gas-phase dissociative electron attachment e⁻ + Ta(NtBu)(NMe2)2 → Ta(NMe2)2⁻ + NtBu by PBE0-D3(BJ)//ωB97X-D3(BJ) (remark: not checked against measurements) -> minimum energy thermochemically required for the reaction at 0 K 5.77 eV
gas-phase silylation WH2Cp2 + SiH4 → WH2(SiH3)Cp + CpH by PW6B95-D3(BJ)//ωB97X-D3(BJ) (remark: not checked against measurements; the saddle lies below the separated products; part of the path wasn't followed, so the barrier may be higher; strong spin-orbit coupling is left out) -> TS enthalpy relative to isolated reactants (triplet surface, T = 298 K) 248.2 kJ/mol
CH2C adsorbed on Si-terminated NbSi2(10-12) by rev-vdW-DF2 (remark: this method missed its lab check) -> formation energy ΔE$_{f}$ with respect to gaseous CH$_{4}$ and H$_{2}$ 1.81 eV
surface reaction SiIN(CH$_{3}$)$_{2}$_ads → N(CH$_{3}$)$_{2}$_ads + SiI_ads on C54 TiSi$_{2}$(111), Si termination by RPBE//rev-vdW-DF2 (remark: not checked against measurements) -> Δ$_{r}$E for separately adsorbed species 0.25 eV